Calculations on the reaction [CH3S]* + HfCl4 → Cl* + [CH3S]HfCl3 at a full inhibitor layer of methanethiol (bound by MeSH + OH* → CH3S* + H2O; 3.3 per nm²) on OH-terminated amorphous HfO2 (6.7 OH nm⁻²) (1.19 nm² cell) with ωB97M-V//r2SCAN+rVV10 (remark: not checked against measurements; in the adsorbed product the ligand only bridges to the surface; one patch of a glass that a learned potential made) yield a final-state energy with products adsorbed, relative to reactants at infinite separation of -1.32 eV.

With r2SCAN+rVV10, we obtain for the reaction Ru(EtCp)* + H2 → RuH* + EtCpH on β-Si3N4(0001) with 6.0 OH and 6.0 NH per nm², carrying the product of O-H* + Ru(EtCp)(dmpd) → O-Ru(EtCp)* + Hdmpd (1.50 nm² cell) (remark: not checked against measurements; a structure isn't fully relaxed; the reference surface relaxed to a lower form; the slab has a lower form) an energy of the separated products relative to the separated reactants of 3.66 eV and an energy cost of desorbing the volatile by-product of 3.56 eV.

Calculations on the reaction [C2H3O2]* + CoCp(CO)2 → [C2H3O2]Co(C5H5)(CO)* + CO (CoCp(CO)2 = dicarbonyl(cyclopentadienyl)cobalt) at a full inhibitor layer of acetic acid (bound by AcOH + OH* → C2H3O2* + H2O; 3.4 per nm²), less one molecule per cell, on OH-terminated amorphous SiO2 (4.1 OH nm⁻²) (1.45 nm² cell) with r2SCAN+rVV10 (remark: not checked against measurements; a structure isn't fully relaxed; one patch of a glass that a learned potential made; the slab has a lower form) yield an energy of the separated products relative to the separated reactants of 1.21 eV.

With rev-vdW-DF2//r2SCAN+rVV10, we obtain for the reaction C8H20NSi* + H2 → SiMe2(nBu)(NMe2) + H* at a full inhibitor layer of butyl(dimethylamino)dimethylsilane (bound by SiMe2(nBu)(NMe2) → SiC8H20N* + ½ H2; 2.0 per nm²) on clean W(110) (1.48 nm² cell) (remark: r2SCAN+rVV10 missed its lab check on layers' densities and losses) a final-state energy with products adsorbed, relative to reactants at infinite separation of -0.33 eV, an energy of the separated products relative to the separated reactants of 0.37 eV and an energy cost of desorbing the volatile by-product of 0.70 eV.